At the HISS level, L12 FePd3 in Pm-3m shows a density of states within about 0.4 eV of the Fermi level of 0.367 states/eV per atom, a spin polarisation near the Fermi level of -31.44 % and a largest spin moment on one atom of 3.915 μB. When FePd3 (Pm-3m) is measured, the ordered moment is 3.1 μB (Cu3Au type, for Fe, atomically ordered, neutron diffraction). At the r2SCAN+rVV10+SOC level, substitutional Cl on the Se site (site 2 of 2) in Sn₆Sb₂TeSe₃ in P1̄ (1-in-9 replacement) (remark: doubtful: the cells may differ in a second way, such as a distortion that only some of them made, so their differences needn't come from the stated change) shows a density of states within about 0.4 eV of the Fermi level of 0.348 states/eV per atom. According to optB88-vdW, substitutional Au on the Ni site (3-fold site) in SrNi₁₂B₆ in R3̄m (4.17% Au doping) has a density of states within about 0.4 eV of the Fermi level of 0.491 states/eV per atom. At the HISS level, substitutional Pd on the Ni site (site 3 of 3) in Pt₆Ni₅P in Immm (20% Pd doping) shows a density of states within about 0.4 eV of the Fermi level of 0.285 states/eV per atom, a spin polarisation near the Fermi level of -6.55 %, a net spin moment of the cell of 5.648 μB and a largest spin moment on one atom of 1.538 μB.